Simulation summary

Crystal; Case; Functional; Remark; Calculated mean energy of the As s level in the gap above the valence band edge [eV]; Calculated As s gap-state band bottom, measured from the valence-band maximum [eV]; Calculated maximum energy of the As s-like band in the gap above the valence band edge [eV]; Degree of filling of the As s level within the gap [%]; Fraction of the As s level in the band gap residing on As [%]
β-Ga2O3 (space group C2/m) doped with 3.2×10²¹ cm⁻³ As (8.33% substitution on the Ga sublattice); periodically repeated neutral dopants, site with 6 O neighbors and point symmetry m, r2SCAN lattice constants of the pristine host, no SOC; LAK on r2SCAN geometries; not checked against measurements; 1.89; 1.42; 2.09; 100; 30